DFT results

Experimentally, MnNi3 (Pm-3m) has an ordered moment of 3.15 μB (for Mn, atomically ordered alloy, approximate value). r2SCAN predicts that L12 MnNi3 (Pm-3m) has a density of states within about 0.2 eV of the Fermi level of 0.475 states/eV per atom, a spin polarisation near the Fermi level of -30.08 % and a largest spin moment on one atom of 3.537 μB.

r2SCAN predicts that an atomically thin sheet of MoReS2Te2 (+2.4% uniaxial strain along a shortest lattice vector) has a density of states within about 0.2 eV of the Fermi level of 0.546 states/eV per atom.